DFT results

Calculations on the initial uptake of tris(dimethylamino)silane after the inhibitor aniline (100 Pa; a layer with a one-molecule gap in each cell wherever it stays) on bare tungsten(110) versus amorphous SiO2, OH coverage 4.1 nm⁻² (precursor gas at 10 Pa) with transition-state theory on rev-vdW-DF2//r²SCAN+rVV10 (no better than guessing on published processes) (remark: this method missed its lab check on sticking probabilities; first steps on ideal surfaces, not a film's selectivity; one patch of a glass that a learned potential made; the slab has a lower form; this approach missed its lab check on selectivity; uptake on W(110) is rough) yield a log10 of the uptake rate on W(110) over that on SiO2 (150 °C) of 2.9, a log10 of the uptake rate on W(110) over that on SiO2 (250 °C) of 3.8 and a log10 of the uptake rate on W(110) over that on SiO2 (350 °C) of 4.4.